R-3m HgIn(10-14) on Pnma MoGe2(001) | r2SCAN+rVV10 | ideal work of separation: 2.05 J/m^2 | minimum distance across the interface d_min: 2.78 Å | Φ(film) − Φ(substrate): -0.01 eV
film of WTe2(001) on CuGaTe2(103) | r2SCAN+rVV10 | minimum distance across the interface d_min: 2.60 Å | interface dipole potential step ΔV: -0.17 eV
film of TaTe2(20-1) on WSe2(0001) | r2SCAN+rVV10 | minimum distance across the interface d_min: 3.53 Å | interface dipole potential step ΔV: 0.13 eV
bilayer HfNCl | r2SCAN+rVV10 (remark: this method failed a lab check: normal stiffness) | interlayer normal stiffness: 49.9 GPa/nm
film of Mo2B(001) on WO3(001) | r2SCAN+rVV10 | minimum distance across the interface d_min: 2.02 Å | interface dipole potential step ΔV: -0.84 eV
film of CoPt(100) on Sb2Te(0001) | r2SCAN+rVV10 | ideal work of separation: 2.16 J/m^2 | minimum distance across the interface d_min: 2.63 Å | Φ(film) − Φ(substrate): 0.39 eV
TiSb2 deposited on AlGaN2(0001) | r2SCAN | specific interface energy γ_i: -0.20 J/m^2
TaSi/amorphous HfO2 | r2SCAN (remark: a learned potential made the glass) | Φ_m,vac (separated metal slab): 4.227 eV | ideal work of separation with unrelaxed surfaces: 1.826 J/m^2
film of LaPt2(111) on GaSe(0001) [P63/mmc] | r2SCAN+rVV10 | minimum distance across the interface d_min: 2.45 Å | interface dipole potential step ΔV: -1.76 eV
Pd2Ge deposited on diamond(111) | r2SCAN with HSE06 band edges (remark: this method failed its lab check) | Φ_Bn: 4.13 eV | Φ_Bp: 1.17 eV
substitutional B at the SiO2/Si(001) interface, Si site, dimer model, 1.69 x 10^14 cm^-2 | HSE06 (remark: energies inside the insulator are largely the cost of charging the slab; an idealized interface; this method failed its lab check) | E(Si site, interior of Si) − E(main interface site): 0.18 eV | energy difference ΔE (substitutional site in the 2nd Si atomic plane minus main interfacial site): 0.00 eV
film of ferroelectric orthorhombic HfO2(210) on Pt(111) | r2SCAN+rVV10 (remark: this method missed its lab check) | zero-frequency relative permittivity of the film's bulk crystal in the out-of-plane direction: 19.4 | surface-normal component of the film material's bulk electronic dielectric tensor: 4.71
Sc3Ni/amorphous HfO2 | r2SCAN (remark: a learned potential made the glass; this method failed a lab check: effective work function on HfO₂) | effective work function: 3.376 eV
film of LaRh(010) on Rh(110) | r2SCAN+rVV10 | ideal work of separation: 3.56 J/m^2 | minimum distance across the interface d_min: 2.79 Å | Φ(film) − Φ(substrate): -1.86 eV
Te in place of As at the interface of Pd(001) on GaAs(001), 1.56×10¹⁴ per cm² | r2SCAN (remark: the reference site may not be converged; a lone dopant may differ; an idealized interface; this method failed its lab check on Si and Ge) | segregation energy E_seg from the GaAs interior: -1.14 eV
1L MoSe2 on an Al(110) electrode | r2SCAN+rVV10 with HSE06 band edges (remark: this method failed a lab check: a barrier's change between two contacts, against spectra) | Φ_Bn: 0.553 eV | Φ_Bp: 1.252 eV
GaN covered by amorphous Si0.6La0.4O1.8 | r2SCAN with hybrid band edges (remark: a learned potential made the glass; this method failed a lab check: barrier for electrons) | conduction band offset (insulator relative to the semiconductor): 3.129 eV
interface of In0.75Al0.25As0.375P0.625 with InAlP (93.75% In) grown on In0.9375Al0.0625P(001) | HSE06 + SOC | conduction band offset (second layer relative to the first layer): -0.074 eV | valence band offset (first layer relative to the second layer): 0.115 eV | theoretical energy gap of the first layer: 1.485 eV | theoretical energy gap of the second layer: 1.526 eV
RhO2 deposited on diamond(111) | r2SCAN | specific interface energy γ_i: 2.12 J/m^2
film of AgCuS(110) on CuInS2(110) | r2SCAN+rVV10 | ideal work of separation: 0.61 J/m^2 | minimum distance across the interface d_min: 2.21 Å | interface dipole potential step ΔV: -0.23 eV
YB2 deposited on diamond(001) | r2SCAN | specific interface energy γ_i: 3.15 J/m^2
WRh3 deposited on GaP(001) | r2SCAN with HSE06 band edges (remark: this method failed its lab check) | Φ_Bn: 1.25 eV | Φ_Bp: 0.99 eV
film of NiB(010) on cubic HfO2(111) | r2SCAN+rVV10 | minimum distance across the interface d_min: 2.04 Å | interface dipole potential step ΔV: 0.62 eV
PdTe2 on α-Ga2O3(0001) | r2SCAN | specific interface energy γ_i: 1.40 J/m^2
Al(001) deposited on AlN(10−10) | r2SCAN+rVV10 | film–substrate separation: 2.07 Å
Al3Sc(111) deposited on TaN-terminated Ta2N(10−11) | r2SCAN+rVV10 | film–substrate separation: 1.60 Å
interface of In0.25Ga0.75As0.4375P0.5625 with AlGaAs (25% Al) grown on GaAs(110) | HSE06 + SOC | conduction band offset (second layer relative to the first layer): 0.114 eV | valence band offset (first layer relative to the second layer): -0.082 eV | theoretical energy gap of the first layer: 1.592 eV | theoretical energy gap of the second layer: 1.624 eV
MoIr3 deposited on AlGaN2(000-1) | r2SCAN with HSE06 band edges (remark: this method failed its lab check) | Φ_Bn: 1.78 eV | Φ_Bp: 2.40 eV
CuAlSe2(110)/AlInP2(100) [zincblende (110)] | HSE06 (remark: not checked against measurements) | valence band offset (film relative to the substrate): -0.08 eV | conduction band offset (film relative to the substrate): 0.04 eV
c-BN(110)/CdO(100) | r2SCAN+rVV10 with HSE06 band edges | valence band offset (film relative to the substrate): 0.10 eV | conduction band offset (film relative to the substrate): 5.02 eV
Cu3Au(111) deposited on MgCO3(10−14) | r2SCAN+rVV10 with HSE06 band edges | Φ_Bn: 3.11 eV
I-4 Ni3P(110) on P63/mmc Li3P(0001) | r2SCAN+rVV10 | minimum distance across the interface d_min: 2.27 Å | interface dipole potential step ΔV: 2.57 eV